Calculated properties

When In2GaAs2Sb (P3m1) is calculated with DFT-r2SCAN, the DOS within ~0.2 eV of EF is 0.049 states/eV per atom.

When rock-salt TiC (uniaxial strain ∥ [001]: -2%) is calculated with DFT-PBEsol, the DOS within ~0.2 eV of EF is 0.148 states/eV per atom, the strain energy per atom is 7.410 meV/atom and the axial stress under uniaxial loading (tensile positive) is -11.39 GPa.